[harmonic transition-state theory on rev-vdW-DF2] the reaction Co(iPr-amd)2* → Co(iPr-amd)* + iPr-amd* on Al/Co-terminated CoAl(110), iPr-amd: N,N'-diisopropylacetamidinate (remark: this method missed its lab check on barriers; the program warned about an electronic state; the saddle has no imaginary mode on a rigid slab; DFT didn't follow the whole path): log10 k_f(200 °C) in s⁻¹ = 4.1, log10 k_f(300 °C) in s⁻¹ = 5.2, log10 k_f(400 °C) in s⁻¹ = 5.9, log10 of the backward rate constant in site⁻¹ s⁻¹ at 300 °C and unit coverages = -5.0
[harmonic transition-state theory on RPBE//rev-vdW-DF2] dissociation of adsorbed MoO2Cl into adsorbed MoO2 and Cl on Mo(321): log10 k_f(200 °C) in s⁻¹ = 10.4, log10 k_f(300 °C) in s⁻¹ = 10.8, log10 k_f(400 °C) in s⁻¹ = 11.0, log10 of the backward rate constant in site⁻¹ s⁻¹ at 300 °C and unit coverages = 1.1
[r2SCAN+rVV10] F-covered bixbyite In2O3(111) with 3.4 F atoms per nm², ligand transfer F* + Si(CH3)4 → CH3* + SiF(CH3)3, which hands CH3 to a top In atom (originally bonded to 3 O and 3 F), 1.78 nm² supercell: Bader charge of the reacting F atom in the activated complex = -0.83 e, Bader charge of the reacting Si atom in the activated complex = 2.88 e, Bader charge of the reacting C atom in the activated complex = -0.41 e
[harmonic transition-state theory on rev-vdW-DF2] the reaction TiI4* + AlH3* → AlH3I* + TiI3* on Al-terminated Al3Ti(110) (remark: this method missed its lab check on barriers; no saddle was found on the path): log10 of the site-normalized forward rate constant in s⁻¹ at unit coverages, 200 °C = 7.9, log10 of the site-normalized forward rate constant in s⁻¹ at unit coverages, 300 °C = 9.0, log10 of the site-normalized forward rate constant in s⁻¹ at unit coverages, 400 °C = 9.8, log10 of the backward rate constant in site⁻¹ s⁻¹ at 300 °C and unit coverages = 7.4
[PBE0-D3(BJ)//ωB97X-D3(BJ)] reaction GaHI(g) + e⁻ → GaH⁺(g) + I(g) + 2e⁻ (remark: not checked against measurements): E_th (thermochemical, 0 K) = 10.22 eV
[transition-state theory on r2SCAN+rVV10] clean (110) surface of tungsten, reaction MoOF4 → MoF4* + O*, cell footprint 1.13 nm², gas pressure set to 10 Pa (remark: this method missed its lab check on sticking probabilities; a higher saddle may lie on the way; a structure isn't fully relaxed; the adsorbed molecule has a nearly broken bond): log10 of the site-normalized net reaction rate in s⁻¹ at 150 °C, with competing channels neglected = 4.3, log10 of the site-normalized net reaction rate in s⁻¹ at 250 °C, with competing channels neglected = 4.2, log10 of the site-normalized net reaction rate in s⁻¹ at 350 °C, with competing channels neglected = 4.2, log10 of the site-normalized net reaction rate in s⁻¹ at 450 °C, with competing channels neglected = 4.2
[RPBE//rev-vdW-DF2] conversion of surface-bound cyclo[CCH(O)CHCHCH] to cyclo[CCCH(O)CHCH] by O adatoms, with OH* as co-product, on Ru(10-15) (remark: not checked against measurements): reaction energy with each species adsorbed separately = 0.14 eV
[PBE0-D3(BJ)//ωB97X-D3(BJ)] gas-phase silylation Rh(acac)3 + SiH4 → Rh(SiH3)(acac)2 + Hacac, Hacac: acetylacetone (enol), acac: acetylacetonate (remark: not checked against measurements; part of the path wasn't followed, so the barrier may be higher): enthalpy of the singlet transition state relative to the separated reactants at 298 K = 102.0 kJ/mol
[optB88-vdW//r2SCAN+rVV10] a-SiO2 with a surface OH coverage of 4.1 per nm², reaction O-[C4H12NSi]* + Hf(NMe2)4 → O-Hf(NMe2)3* + [C4H12NSi]NMe2 (Hf(NMe2)4 = tetrakis(dimethylamido)hafnium) at a full inhibitor layer of bis(dimethylamino)dimethylsilane (bound by SiMe2(NMe2)2 + H* → SiC4H12N* + C2H7N; 2.1 per nm²), less one molecule per cell,, surface cell area 1.45 nm² (remark: not checked against measurements; one patch of a glass that a learned potential made; the reference layer relaxed to a lower form; the slab has a lower form): transition-state energy referenced to the reactants at infinite separation = 0.47 eV, activation energy from the adsorbed state = 1.59 eV, reaction energy with the products still adsorbed, referenced to the separated reactants = -1.12 eV, E(separated products) − E(separated reactants) = -0.42 eV
[a mean-field microkinetic model on rev-vdW-DF2 (worse than guessing on published processes)] MoSi2 film grown by thermal ALD from sequential MoF6 and SiH4 exposures, in that order, on Si-terminated tetragonal-phase MoSi2(112), doses: 10 Pa for 2 s then 100 Pa for 10 s, with 5 s purges (remark: this model missed its lab check; some by-products' volatility is assumed; saturation is unsure, as dense layers rebuild the surface; self-limited growth; the amount may depend on the film's assumed reach): net Mo loading per cycle at T = 300 °C = 2.6 atoms/nm², net Si loading per cycle at T = 300 °C = 5.3 atoms/nm², net Mo loading per cycle at T = 400 °C = 4.3 atoms/nm², net Si loading per cycle at T = 400 °C = 8.7 atoms/nm²
[DFT (LDA)] zinc- and silicon-codoped wurtzite AlN, with 16.7% and 16.7% of cation sites occupied, respectively, (0001) film, equibiaxial strain -3%, one SQS realization, cell contents Al32Zn8Si8N48 (remark: not checked against measurements): clamped static relative permittivity perpendicular to the c axis = 8.38, ε_33^S (static) = 9.60
[scalar-relativistic r2SCAN] isolated neutral Mn–Sb diatomic system, most stable electronic state found, plus sign indicates excess positive charge on the Sb side: μ at 0.7 Å separation = 0.08 D, μ at 0.8 Å separation = -2.94 D, μ at 0.9 Å separation = -2.49 D, μ at 1 Å separation = -2.96 D, μ at 1.1 Å separation = -1.22 D, μ at 1.2 Å separation = -1.03 D
[PBEsol on r2SCAN+rVV10 geometries] 180° domain wall on (010) in ferroelectric orthorhombic Pca2_1 Hf0.5Zr0.5O2 with Y substituted for Hf at the wall, wall propagation with O ions staying in their original cation tetrahedra, tetragonal pattern conserved, in-register polar layers, layer-by-layer cation alternation along the c axis, defect in charge state -1 at (0, 0, 0) of the nonpolar parent phase's cell, 1 defect per 53 Å² of domain wall (remark: not checked against measurements; uncorrected for its images' field, which can attract the wall): largest overall uphill energy for the domain wall to get past the defect, easier of the two directions = 0.313 eV, overall energy barrier for the domain wall to pass the defect, harder direction = 0.422 eV
[PBEsol ΔSCF on r2SCAN+rVV10 geometries] bare Rh(111), C atom (bonded to 3 H and C) of intact adsorbed EtSH, coverage 1.01 per nm² (remark: its lab check passed, but had no case like this; at best metastable, as a reacted form is lower; the hole is probably overscreened in this small cell): C 1s BE (vs. E_F, one-point calibration to experiment) = 284.97 eV
[ωB97M-V/SMD//B3LYP-D4] Si–C bond cleavage by aqueous HF2⁻ in the low-k organosilicate cluster model SiF3-CH3, 1 further explicit water, etchant at 1 mol/L, associative path (remark: this method missed its lab check; B3LYP-D4 and ωB97M-V disagree, so the saddle may be misplaced; with so few waters the separated reactants lie too high, so the etchant seems too reactive): gas-phase electronic contribution to ΔG‡ at 25 °C = 89.2 kJ/mol, ΔΔG‡_solv (continuum model, 25 °C) = -30.3 kJ/mol, zero-point energy contribution to the Gibbs free energy of activation at 25 °C = 6.0 kJ/mol, thermal enthalpy contribution to the Gibbs free energy of activation at 25 °C = -3.2 kJ/mol, −TΔ‡S (25 °C) = 58.9 kJ/mol
[harmonic transition-state theory on optB88-vdW//rev-vdW-DF2] the reaction cyclo[CH2CH2CHCHCH]* → CpH* + H* on Ir(111) (remark: the same calculation in rev-vdW-DF2 missed its lab check on barriers): log10 k_f(200 °C) in s⁻¹ = 8.8, log10 k_f(300 °C) in s⁻¹ = 9.5, log10 k_f(400 °C) in s⁻¹ = 10.1, log10 of the backward rate constant in site⁻¹ s⁻¹ at 300 °C and unit coverages = 5.2
[DFT (LDA)] La-doped m-Hf0.5Zr0.5O2 (P21/c), 12.5 cat% La, with 3.12% compensating O vacancies, in-plane lattice fixed to the polar phase's (111) plane at +2% biaxial strain, most stable orientation of this phase, one Hf14Zr14La4O62 special quasirandom structure (remark: not checked against measurements): calculated bandgap energy (counting any defect levels) = 3.57 eV
[r2SCAN+rVV10//rev-vdW-DF2] Ta(CH2)* ⟶ Ta* + CH2* dissociation on the Si-terminated (10-12) facet of TaSi2 (remark: this method puts whole depositions too far uphill; the surface itself rearranges): reaction energy with each species adsorbed separately = 0.35 eV
[r2SCAN ΔSCF on r2SCAN+rVV10 geometries] pristine cobalt (0001) substrate, surface Co atom (bonded to 9 Co, and to Si of the adsorbate; level with the adsorbate-free surface's top heavy atom; one of 2 alike) beside the adsorbed product of the step SiMe3* → SiMe2* + Me* (earlier: SiMe3(NMe2) dissociates at its bond to NMe2), at a coverage of 1.19/nm² (remark: its lab check passed, but had no case like this; the product may have lower forms; about the mean of a spin-split line): Co 2p3/2 chemical shift referenced to the substrate's own Co 2p3/2 line = -0.05 eV, initial-state Co 2p3/2 chemical shift referenced to the substrate signal = -0.15 eV, Co 2p3/2 XPS shift due to final-state effects, measured from the substrate's own peak = 0.10 eV
[DFT-PBEsol] hexagonal La2O3 in P-3m1, interstitial Ni, in the lowest form on its migration path (remark: not checked against measurements): Ω_rel at q = 0 = 19.5 Å³
[LAK on r2SCAN geometries] amorphous In-Ga oxide (In:Ga = 1:1), O atom (bonded to 3 In and 1 Ga; 3.37 Å from the defect) at interstitial H (charge +1; as a hydroxyl; nearest metals Ga at 2.4 Å, Ga at 2.5 Å, In at 2.5 Å, In at 2.6 Å and Ga at 3.1 Å) (remark: such values missed their lab check; a learned potential made the glass): ¹⁷O quadrupole coupling constant (C_Q) = -2.81 MHz
[DFT-HSE06] NbRuP in Pnma, r2SCAN cell and atomic positions, with c > a > b: ⟨v_F⟩ = 3.88 ×10⁵ m/s
[harmonic transition-state theory on optB88-vdW//rev-vdW-DF2] reaction TiBr4* + SiH3* → TiBr3* + SiH3Br* on Si-terminated C49-TiSi2(021) (axes a < c < b) (remark: the same calculation in rev-vdW-DF2 missed its lab check on barriers; the surface itself rearranges; the barrier may be too low, as DFT didn't follow the whole path; DFT didn't follow the whole path): log10 of the backward rate constant in site⁻¹ s⁻¹ at 300 °C and unit coverages = 5.8
[ωB97M-V//ωB97X-D3(BJ)] Pt(PF3)4 → Pt(PF3)3 + PF3 (gas phase) (remark: not checked against measurements): bond strength (BDE, 0 K) = 1.26 eV
[r2SCAN with semicore states] amorphous In-Ga-Zn oxide (In:Ga:Zn = 5:1:6), Zn atom (bonded to 4 O at 1.92 to 2.00 Å), defect-free, quenched sample 3 (remark: such values missed their lab check; a learned potential made the glass): QCC C_Q for Zn-67 = 11.0 MHz
[rev-vdW-DF2] Mn on Zr's site in free-standing monolayer 1T-ZrS2 (remark: one charge is never the lowest in HSE06 (negative U); such values missed their lab check): (+2/+1) level relative to the valence band maximum = 0.34 eV, (+2/+1) level's depth below the conduction band minimum = 0.80 eV, (+2/+1) charge transition level relative to the vacuum level = -6.25 eV, (+1/0) level relative to the valence band maximum = -1.13 eV, (+1/0) level's depth below the conduction band minimum = 2.27 eV, (+1/0) charge transition level relative to the vacuum level = -7.72 eV
[DFT-r2SCAN] amorphous In-Ga-Zn-O (In:Ga:Zn = 5:1:3), O atom (bonded to 1 In, 1 Ga and 1 Zn; 3.22 Å from the defect) at an O vacancy (charge +2; the missing O was bonded to 2 In, 1 Ga and 1 Zn; nearest metals In at 2.3 Å, In at 2.3 Å, Zn at 2.5 Å, Ga at 2.9 Å and In at 3.3 Å) (remark: such values missed their lab check; a learned potential made the glass; the structure isn't a minimum in HSE06; includes a lasting rearrangement of the glass): ¹⁷O quadrupole coupling constant (C_Q) = 5.58 MHz, quadrupolar asymmetry = 0.73
[DFT-HSE06] Al2O3/SiO2 on a (001)-oriented silicon substrate, Al atom (bonded to 4 O at 1.74 to 1.79 Å; 4.3 Å into the amorphous Al2O3 from the SiO2/Al2O3 interface nearest the channel's upper face) in a stack (remark: one small model of the interface): ground-state IAO charge of Al = 1.37 e
[HSE06 on r2SCAN geometries] amorphous In-Ga-Zn oxide (In:Ga:Zn = 1:3:2), Zn atom (bonded to 4 O; 3.08 Å from the defect) at an O vacancy (charge +2; the missing O was bonded to 3 Ga; nearest metals Ga at 1.7 Å, Ga at 1.9 Å, Zn at 3.1 Å, Zn at 3.3 Å and Ga at 3.4 Å) (remark: such values missed their lab check; a learned potential made the glass; includes a lasting rearrangement of the glass): QCC C_Q for Zn-67 = 24.6 MHz
[HSE06 ΔSCF on r2SCAN+rVV10 geometries] amorphous Al2O3 with 7.2 OH per nm², C atom (bonded to 3 H and C) of intact adsorbed EtOH, coverage 0.90 per nm² (remark: not checked against measurements; one small patch, and a learned potential made the glass; the surface is metastable, as it has a lower form): core-level C 1s binding-energy shift (relative to C bonded to 3 H and C in gaseous EtOH) = -0.04 eV
[DFT-r2SCAN] a-InGaZnO4 obtained at a quenching rate of 270 K ps⁻¹, H atom (neighbours Zn at 1.67 Å (which has 4 O), Ga at 1.79 Å (4 O); nearest O at 2.38 and 2.45 Å) at an O vacancy holding two H (charge 0; as two H on metals; the missing O was bonded to 2 In and 2 Zn; nearest metals Zn at 1.8 Å, Zn at 2.0 Å, In at 2.2 Å, Ga at 3.4 Å and Ga at 3.5 Å) (remark: such values missed their lab check, which had only other elements; a learned potential made the glass; includes a lasting rearrangement of the glass): ²H QCC (C_Q) = 0.070 MHz, quadrupolar asymmetry = 0.10
[HSE06 ΔSCF on r2SCAN+rVV10 geometries] gaseous (diethylamino)trimethylsilane (SiMe3(NEt2)), Si atom (bonded to N and 3 C), isolated molecular species: E_B(Si 2p3/2) (E_vac = 0, calibrated to one experimental line) = 105.78 eV, ΔBE(Si 2p3/2) vs. gas-phase SiH4 (reference Si bonded to 4 H) = -1.32 eV